Computed values

amorphous In-Ga-Zn-O (In:Ga:Zn = 2:1:3), Zn atom (bonded to 4 O; 3.26 Å from the defect) at an O vacancy (charge 0; the missing O was bonded to 1 In, 1 Ga and 1 Zn; nearest metals Ga at 1.7 Å, Zn at 1.7 Å, In at 2.2 Å, In at 3.0 Å and Zn at 3.3 Å) | LAK on r2SCAN geometries (remark: such values missed their lab check; a learned potential made the glass) | C_Q(⁶⁷Zn): 26.6 MHz
amorphous In-Ga-Zn-O (In:Ga:Zn = 1:4:1), Ga atom (bonded to 4 O at 1.83 to 1.89 Å) (the lower in coupling of 2 such), quenched sample no. 3, free of defects | LAK on r2SCAN geometries (remark: such values missed their lab check; a learned potential made the glass) | C_Q(⁷¹Ga): -18.4 MHz
diamond(001)-2×1-H, neutral Si atom on C's site, slab model with a 1.01 nm² lateral cell | RPBE//r2SCAN+rVV10 (remark: r2SCAN+rVV10 missed its lab check) | layer-9-to-layer-6 segregation energy, negative values favour segregation: -0.03 eV
zinc-blende GaAs, Ga$_{\mathrm{As}}$–N$_{\mathrm{As}}$ center, charge 0, spin 1, about Cs symmetry, nucleus: As with 4 Ga at 2.45 to 2.47 Å, 4.02 Å from the atom with the most spin, mean of 2 alike, the higher in isotropic coupling's size of 2 such | PBEsol on HSE06 geometries (remark: the ground state is unsure) | arsenic-75 quadrupolar coupling constant C$_{Q}$: 20.9 MHz | ∫(ρ↑ − ρ↓) dV over the atom's Voronoi cell: 0.052 electrons
α-cristobalite SiO$_{2}$(101) with a single-silanol density of 4.9 nm⁻², loss peak (mostly the O-H stretch of weakly hydrogen-bonded OH bonded to B) in the infrared difference spectrum (after less before, reacting groups only, field normal to the surface, 20 cm-1 line width) of the step B-O-H* + HfCl4 → B-O-HfCl3* + HCl (earlier: BCl3 binds at O-H and loses Cl as HCl, then H2O replaces the grafted group's Cl with OH, releasing HCl (twice)), computational cell 1.6 nm² in area | r2SCAN+rVV10 (remark: not checked against measurements; the product may have lower forms) | equivalent single-line IR intensity of the bleach (peak-height basis, per cell): 37 km/mol
(V_N + 2H) defect near the interface of Al$_{2}$SiO$_{5}$ with the GaN(0001) substrate, depth 1.5 Å in the GaN, Ga-polar (0001) face against Al$_{2}$SiO$_{5}$, interface 1 | hybrid DFT (HSE06) (remark: one site in one model; its depth differs with its charge) | net magnetic moment (spin only) in charge state -1: 0.00 μ_B
gas-phase dissociative ionization e⁻ + SbH2(NEt2) → SbH(NEt2)⁺ + H + 2 e⁻ | CCSD(T)//ωB97X-D3(BJ) (remark: not checked against measurements) | thermochemical threshold at 0 K: 9.11 eV
pristine monoclinic HfO$_{2}$($\bar{1}$11), one impact of a neutral 25 eV Ar atom, incidence at 75° to the normal, projectile path 1.67 Å from Hf 0.9 Å under the surface top and 1.94 Å from O 0.4 Å under the surface top, 0 K slab, depths from the highest atom of the host, negative above it | r2SCAN molecular dynamics (remark: the total energy wasn't well conserved; one trajectory, not a mean) | rise in potential energy 1.2 fs into the simulation: -0.02 eV | rise in potential energy 7.1 fs into the simulation: -0.04 eV | rise in potential energy 13 fs into the simulation: -0.04 eV | rise in potential energy 18.9 fs into the simulation: -0.02 eV | rise in potential energy 24.8 fs into the simulation: 0.03 eV | rise in potential energy 30.7 fs into the simulation: 0.07 eV
the intermediate in the aqueous oxidation of the Si-Sn bond of SiH2(OH)-SnH3 (a cluster model of SiGeSn) by HO2⁻, 3 further explicit waters, etchant at 1 mol/L, multistep oxidation; at this point: adduct | B3LYP-D4/C-PCM | length of the Si–Sn bond to the leaving group: 3.051 Å
rutile SnO2 (P42/mnm), Zn on Sn's site, charge -1, spin 1/2, about Cs symmetry, nucleus: Sn with 6 O at 2.00 to 2.13 Å, 2.13 Å from the atom with the most spin | DD-PBE0 on HSE06 geometries | ∫(ρ↑ − ρ↓) dV over the atom's Voronoi cell: -0.006 electrons
c-Si, Co$_{\mathrm{i}}$ defect, charge state +1, 2 unpaired electrons | DFT (r2SCAN) | Co self-force constant (same in all directions): 4.6 eV/Å²
GaF3(01-12) with one added GaF3 unit, reaction Ga(OCH3)2* + F* + CH3OH(g) → Ga(OCH3)3* + HF(g) at the added Ga atom (originally bonded to 6 F), 2.01 nm² cell | rev-vdW-DF2//r2SCAN+rVV10 (remark: not checked against measurements) | ligand-uptake reaction energy: -0.15 eV
the aqueous cleavage of the Si-O bond of Si(NH2)(OH)2-OSiH3 (a cluster model of silicon oxynitride) by H2F3⁻, 3 further explicit waters, etchant at 1 mol/L, associative path | ωB97M-V/SMD//B3LYP-D4 (remark: this method missed its lab check) | ΔG of the reactant complex vs. separated reactants (25 °C): 0.8 kJ/mol | free energy of the Si–F bond-forming transition state TS1 relative to the isolated reactants at 25 °C: 21.5 kJ/mol | free energy of intermediate 1 (adduct) at 25 °C with respect to the separated reactants: -44.4 kJ/mol | ΔG‡ of TS2 (Si–F bond making with H transfer, 25 °C) measured from the separated reactants: -4.5 kJ/mol | relative Gibbs energy of the adduct INT2 (25 °C, separated reactants as zero): -29.8 kJ/mol | free energy of the third activated complex (H transfer) relative to the sum of the individual reactant free energies at 25 °C: -23.2 kJ/mol
interfacial Mo in the Cu(111)/N-TaN(0001) coincidence interface (N-terminated TaN, WC structure type), 0.66 nm² of interface per solute atom, surface cell ratio 4:3, relative rotation 30°, residual TaN strain -0.6% / -0.6% | DFT (r2SCAN) (remark: not checked against measurements; an idealized interface, with no sites tried inside the TaN; the two sides sheared, so it depends on the coverage) | segregation energy at the most stable site, relative to a substitutional site in bulk Cu (negative = favorable segregation): -2.17 eV
bare Si0.5Ge0.5(100), with buckled dimers (p(2×2)), Si atom (bonded to 3 Cl and Si) of intact adsorbed Si2Cl6, coverage 0.82 per nm² | HSE06 ΔSCF on r2SCAN+rVV10 geometries (remark: not checked against measurements; one random arrangement of the alloy; at best metastable, as a reacted form is lower) | Si 2p3/2 core-level shift (CLS) from the line of Si with bonds to 3 Cl and to Si in gas-phase Si$_{2}$Cl$_{6}$: -2.33 eV
γ-InSe (R3m) with Cl on 2% of the Se sites (3.4×10²⁰ cm⁻³), bulk layered crystal, periodic array of neutral dopants, site beside 3 In (in its layer's upper half, along z), at the undoped r2SCAN+rVV10 lattice, no spin-orbit coupling | TASK on r2SCAN+rVV10 geometries (remark: not checked against measurements) | free electrons per dopant: 1